With transition-state theory on r2SCAN+rVV10 (no better than guessing on published processes), we obtain for the initial uptake of tricarbonyl(trimethylenemethane)ruthenium after the inhibitor CF3COOH (100 Pa; a full layer wherever it stays) on bare TiN(100) versus amorphous SiO2 with 4.1 OH per nm² (precursor at 10 Pa) (remark: this method missed its lab check on sticking probabilities; first steps on ideal surfaces, not a film's selectivity; one patch of a glass that a learned potential made; the reference surface relaxed to a lower form; the slab has a lower form; this approach missed its lab check on selectivity; uptake on TiN(100) may be too low) an orders of magnitude in uptake-rate ratio, TiN(100) over SiO2, at 150 °C of -63.1.